Calculated properties

| formula | symmetry | case | method | result |
|---|---|---|---|---|
| monoclinic hafnium oxide | P21/c | missing oxygen atom paired with aluminum incorporated on the hafnium sublattice, defect charge +2, S = 1/2, O position (3 × Hf, d_avg = 2.08 Å), ~C1 point symmetry | HSE06 hybrid DFT | total spin population on the Al atoms -0.01 electrons; total spin population on the Hf atoms -0.01 electrons; total spin population on the O atoms 1.02 electrons |
| RhGe4 | P3121 | r2SCAN-relaxed structure | r2SCAN + spin-orbit coupling | average carrier speed at the Fermi level 3.62 ×10⁵ m/s |